Calculated properties

With HSE06, we obtain for Cd₄Hg₂S₃Se₂Te (C2) an a-axis length of 6.105 Å, a lattice parameter b of 18.21 Å, a c lattice constant of 6.105 Å, a volumetric mass density of 6.030 g/cm³, a ⟨dNN⟩ of 2.600 Å and an interaxial angle β in the conventional cell of 90.04 °.

With r2SCAN, we obtain for In₅N₂P₃ (R3m) a lowest optical-branch frequency at the BZ center (negative for an imaginary mode) of 37.95 cm⁻¹.

With r2SCAN, we obtain for ScSi₄Zr (F4̄3m) a volumetric mass density of 4.512 g/cm³, a ⟨dNN⟩ of 2.673 Å, an a-axis length of 7.152 Å and an average distance from the Si site to its 6 nearest neighbors of 2.529 Å.

Calculations on HfOTe (P4/nmm) with PBEsol on HSE06 bands+SOC yield a directionally averaged hole mobility at 300 K of 117.8 cm²/Vs, a basal-plane μp at 300 K of 150.4 cm²/Vs and a hole mobility parallel to c at T = 300 K of 52.72 cm²/Vs.

Calculations on BaO₈Si₂Sr₂Zn (P3̄m1) (-0.75% biaxial strain parallel to (112̄0)) with r2SCAN yield a lowest optical-branch frequency at the BZ center (negative for an imaginary mode) of 44.95 cm⁻¹, a mean high-frequency relative permittivity of 3.278 and a static refractive index n(0) averaged over directions of 1.810.

With HSE12s, we obtain for BCuHg₂S₄ (I4̄) (+0.75% uniaxial strain parallel to [100]) a computed smallest direct gap of 1.377 eV.

With r2SCAN, we obtain for CaFeOTe (P2₁/m) an atomic volume of 20.4 Å3/atom.

Calculations on Sc2Sn (P63/mmc) with optB88-vdW yield an average DOS within approximately ±0.2 eV of the Fermi level of 1.565 states/eV per atom.